compound & space group & case & method & remark & result \\
\hline
extra Pt atom in OSG (SiCOH) in which one quarter of the bridges are CH$_{2}$ & - & midgap Fermi level & HSE06 on r²SCAN geometries & not checked against measurements; the glass is a bond-switching model & equilibrium charge state 0.00 e \\
SiO2 on the polar faces of 4H-SiC (model 3) & - & C atom (bonded to 1 P at 1.92 Å and 3 Si at 1.92 to 1.95 Å; bonded to the added P; 1.2 Å into the 4H-SiC from the interface at the Si face (0001) of 4H-SiC) at a Si dangling bond (backed by three C) with P in place of the Si (charge 0; 0.5 Å into the 4H-SiC from the interface at the Si face (0001) of 4H-SiC) in a stack & r²SCAN ΔSCF on HSE06 geometries & atoms' shifts narrowly missed their lab check; one small model of the interface & ΔE$_{B}$(C 1s) relative to the same atom in the defect-free system 0.31 eV \\
amorphous InGaO_x (In/Ga = 1/1) & - & Ga atom (bonded to 4 O; 2.95 Å from the defect) at an O vacancy holding two H (charge 0; as two H on metals; the missing O was bonded to 2 In and 1 Ga; nearest metals Ga at 1.7 Å, In at 2.2 Å, In at 2.2 Å, In at 3.6 Å and Ga at 3.7 Å) & HSE06 on r²SCAN geometries & such values missed their lab check; a learned potential made the glass & ⁷¹Ga quadrupole coupling constant (C_Q) 20.6 MHz \\
SiGe (space group F-43m) doped with Mg to 1.5×10²¹ cm⁻³ (6.25% substitution of Si) & - & ordered alloy supercell, periodic charge-neutral doping, pristine r2SCAN lattice constants, SOC not included & r2SCAN meta-GGA & the same calculation in HSE06 missed its lab check & calculated doping-induced band gap change between the host-like band edges -0.258 eV \\
amorphous In2O3 & - & O atom (bonded to 4 In; 3.78 Å from the defect) at an O vacancy (charge 0; the missing O was bonded to 4 In; nearest metals In at 1.9 Å, In at 2.1 Å, In at 2.3 Å, In at 2.8 Å and In at 3.9 Å) & LAK on r²SCAN geometries & such values missed their lab check; a learned potential made the glass; the structure isn't a minimum in HSE06; it may ionize in a larger cell & nuclear quadrupole coupling constant C_Q of ¹⁷O -1.84 MHz \\
ZnTe & - & substitutional manganese on the zinc site & DD-RSH-CAM & this method missed its lab check & only stable charge state 0.00 e \\
α-cristobalite SiO2(101) with 4.9 NH2 per nm² & - & C atom (in C6H18N3Zr; bonded to 3 H and N; one of 6 alike) of the adsorbed product of the step N-H* + Zr(NMe2)4 → N-Zr(NMe2)3* + HNMe2, coverage 0.61 per nm² & r²SCAN ΔSCF on r²SCAN+rVV10 geometries & not checked against measurements; one of several forms of this termination; the surface is metastable, as it has a lower form; the product may have lower forms & C 1s core-level binding-energy shift relative to C bonded to 3 H and N in gaseous Zr(NMe2)4, averaged over 8 such atoms -1.15 eV; initial-state part of the C 1s shift (relative to C bonded to 3 H and N in gaseous Zr(NMe2)4, a mean over 8 such atoms) -0.45 eV; screening contribution to the C 1s CLS vs. C bonded to 3 H and N in gas-phase tetrakis(dimethylamido)zirconium, mean of 8 such atoms -0.70 eV \\
SiH$_{3}$Cl* on Ni–Si-terminated NiSi(111) with 1.9 preadsorbed Cp groups per nm² & - & surface cell area 1.54 nm² & r²SCAN+rVV10//rev-vdW-DF2 & the same calculation in rev-vdW-DF2 missed its lab check on clean surfaces; an adsorbed state may be short-lived; the clean surface's cell may differ in width; it binds differently on the clean surface & adsorption energy difference from the bare surface (positive if weaker) -0.27 eV \\
Si(100)-(2×1), with one H on each dimer atom & - & reaction Si-H* + GaMe3 → Si-Me* + GaHMe2 (ligand's swap with surface hydrogen), 1.18 nm² cell & rev-vdW-DF2//r²SCAN+rVV10 & not checked against measurements & adsorption energy prior to reaction (negative values indicate binding) -0.45 eV; reaction energy from separated reactants to separated products -0.11 eV; reaction energy from separated reactants to separated products at the most favorable site found -0.17 eV; E(adsorbed products before desorption) − E(separated reactants) -0.49 eV; E$_{des}$ of the gas-phase product 0.38 eV \\
diffusion of the pair of substitutional S and a vacancy on Sc sites along the Σ5 (310)[001] symmetric tilt grain boundary in L12 Al3Sc & - & - & DFT (PBEsol) & not checked against measurements & defect segregation energy with respect to bulk Al$_{3}$Sc (negative = bound) -1.75 eV \\
aqueous cleavage of the Si-O bond of Si(OH)F2-OH by two HF & - & microsolvated by 3 additional H2O, c(preassociated etchant) = 1 mol/L, associative path & ωB97M-V/SMD//B3LYP-D4 & this method missed its lab check; the change with temperature is unreliable & activation free energy at 80 °C (largest rise from the reactants or any earlier minimum) 50.4 kJ mol⁻¹; log10 k (Eyring, per bond, k in s⁻¹, 80 °C, 1 M preassociated etchant) 5.4 \\
decomposition CH$_{2}$NH* → CH$_{2}$* + NH* on CuAl(001) in its η2 phase (Al/Cu-terminated, axes b < c < a) & - & - & r²SCAN+rVV10//rev-vdW-DF2 & not checked against measurements & reaction energy E$_{rxn}$, non-interacting separate adsorbates 0.23 eV \\
CH2 adsorbed on Si-terminated NbSi2(10-12) precovered with 11.7 Si per nm² & - & 1.53 nm² cell & optB88-vdW//rev-vdW-DF2 & the same calculation in rev-vdW-DF2 missed its lab check on clean surfaces; the layer has a lower arrangement that the search missed & ΔE$_{form}$ (ref. CH$_{4}$(g) and H$_{2}$(g)) 0.08 eV; adsorption energy difference from the bare surface (positive if weaker) -0.38 eV \\
monoclinic HfO$_{2}$ & - & substitutional carbon on the oxygen site adjacent to substitutional lanthanum on the hafnium site, O site in a shell of 3 Hf, mean radius 2.08 Å, charge states +2 and +1 with net moments of 1 μB and 2 μB respectively, the +1 state being metastable & HISS + one-dimensional multiphonon theory with HSE06 coupling & it has rearranged away from the named sites; one charge is never the lowest (negative U); other routes probably dominate; such values missed their lab check badly, and real capture can be far faster & direct non-radiative multiphonon capture cross-section for electrons at 300 K, defect initially in charge state +2 1.5e-15 cm² \\
Pt(c-CCHCHCHCH)(CH$_{3}$)$_{3}$* → Pt(CH$_{3}$)$_{3}$* + c-CCHCHCHCH* on Pt(111) & - & - & RPBE//rev-vdW-DF2 & this method puts whole depositions too far uphill; an adsorbate's ring lies on the surface, and has nearly left its metal; a pose with a barely broken bond is lower & reaction energy E$_{rxn}$, non-interacting separate adsorbates -0.24 eV \\
reaction Al(CH3CH(CH2)CH3)Br2* → Al(CH3CH(CH2)CH3)Br* + Br* on Al-terminated D023-ZrAl3(110) & - & - & harmonic transition-state theory on RPBE//rev-vdW-DF2 & - & log₁₀ of the forward rate constant k$_{f}$ (s⁻¹) at 200 °C 12.3; log₁₀ of the forward rate constant k$_{f}$ (s⁻¹) at 300 °C 12.3; log₁₀ of the forward rate constant k$_{f}$ (s⁻¹) at 400 °C 12.3; base-10 logarithm of the per-site reverse rate constant in s⁻¹ at 300 °C and unit coverages 9.6; log10 of the reactive sticking coefficient at 300 °C 0.0 \\
aqueous Ge–Ge hydrolysis of the germanium model cluster Ge(OH)F$_{2}$–GeH$_{3}$ & - & associative reaction in pure water with 3 more waters included explicitly & B3LYP-D4/C-PCM & this method missed its lab check; ωB97M-V's barriers for Ge and SiGe are far above those from measured etch rates & ΔG(lower → upper point) at T = 25 °C using the barrier-determining pair from ωB97M-V 198.1 kJ mol⁻¹ \\
one bromine atom introduced into the amorphous Ta$_{2}$N structure & - & average over simulation cells, zero-point energy not included & PBEsol on rescaled r²SCAN geometries & not checked against measurements; a cell of the glass isn't fully settled; the settled glass's own saddles weren't calculated, which makes the barrier unsure; an unconverged hop may be higher; for H in metallic glasses such barriers are mostly above the measured ones; a learned potential made the glass & activation energy for permeation per atom relative to Br$_{2}$ gas 3.94 eV \\
GaSb:Sc (F-43m, N_Sc = 5.5×10²⁰ cm⁻³, 3.12% of Ga sites) & - & periodic impurity array (q = 0), undoped r2SCAN+rVV10 latt. params., w/o SOC & LAK on r²SCAN geometries & not checked against measurements & L-valley offset from the conduction band edge in the undoped material 0.126 eV; L-valley energy relative to the conduction band edge (doped minus undoped) -0.021 eV; energy above the CBM of the electron valley 0.81 of the way from the zone center to X, without doping 0.455 eV; change from undoped to doped in the band-edge-referenced energy of the conduction valley 0.81 of the way from the zone centre to X -0.101 eV \\
AlN & - & substitutional boron on the aluminum site adjacent to substitutional germanium on the aluminum site, charge 0, spin 1/2, about C1 symmetry, nucleus: Al with 4 N at 1.85 to 1.90 Å, 3.24 Å from the atom with the most spin & r²SCAN on HSE06 geometries & this charge is never the stable one & quadrupole coupling constant C$_{Q}$(²⁷Al) 2.05 MHz; Voronoi spin population of the atom 0.019 electrons \\
interstitial O in amorphous In-Ga-Zn oxide (In:Ga:Zn = 4:2:3) & - & at a site where it rests at charge 0 as a peroxide ion, with O bonded to In at 2.14 Å, In at 2.25 Å, In at 2.34 Å, and O bonded to In at 2.15 Å & HISS & a learned potential made the glass; not checked against measurements, and a related check on crystals missed; a single hole may be bound too weakly; one site in one model; includes a lasting rearrangement of the glass & (−/2−) defect level below the bottom of the conduction band 1.48 eV; (−/2−) defect level above the top of the valence band 1.66 eV \\
IrAl & Pm$\bar{3}$m & cobalt diffusion via vacancies, substitutional on the Ir site, paired with V_Ir & RPBE on r²SCAN geometries & not checked against measurements; may not be converged with the cell's size & solute–vacancy binding energy (positive = attractive) -0.14 eV \\
the gas-phase ligand exchange Ti(N(CH3)2)2Cl2 + Si2H6 → TiH(N(CH3)2)Cl2 + CH3N(CH3)SiH2SiH3 & - & - & ωB97X-D3(BJ) & - & internuclear separation of the reacting Ti–N bond in the first reactant 1.84 Å; Mayer bond index for the Ti-N bond that reacts in the first reactant 1.15; net charge on the Ti atom in reactant 1 by Hirshfeld partitioning 0.45 e; bond distance d(Si–H) (reactant 2, reacting bond) 1.49 Å; MBO of the reacting Si–H bond in reactant 2 0.95; Hirshfeld charge q(Si) at the reaction centre of the second reactant 0.2 e \\
the transition state for diffusion of F into the Si/Ti-terminated Ti5Si3(0001) surface & - & the most weakly bound atom of an adsorbed layer of 4.2 F atoms/nm² (2 per cell), with the others left on the surface, between its most stable site on the surface and that up to 2.15 Å deep & rev-vdW-DF2 & the saddle leads to a state with another adatom moved & maximum displacement d$_{max}$ of any host atom in response to all F in the supercell 0.56 Å; energy cost of the host-lattice distortion caused by all F atoms in the cell together 0.77 eV \\